Calculated properties

formula; case; functional; remark; ²⁹Si Fermi contact term [MHz]; ²⁹Si dipolar hyperfine coupling T (A∥ = a_iso + 2T) [MHz]
Si; aluminum–gold complex (Al_{Si}–Au_{Si}), charge 0, spin 1, about C3v symmetry, nucleus: Si with 3 Si at 2.34 to 2.36 Å and 1 Au at 2.42 Å, 2.42 Å from the atom with the most spin, mean of 3 alike; DD-PBE0 on HSE06 geometries; "the ground state is unsure; the isotropic part lacks core polarization"; -29.2; -13.1
4H-CSi; cadmium-for-silicon substitution (Cd_{Si}), 4H polytype, charge 0, spin 1, on the hexagonal site of Si, about Cs symmetry, nucleus: Si with 4 C at 1.83 to 1.90 Å, 1.83 Å from the atom with the most spin, mean of 2 alike; PBEsol on HSE06 geometries; the isotropic part lacks core polarization; 7.73; 0.12